DFT results

Within PBEsol, tetragonal magnesium cadmium tin phosphide MgCdSn₂P₄ in I4̄, No. 82 is found to have an E_f of -0.19 eV per atom.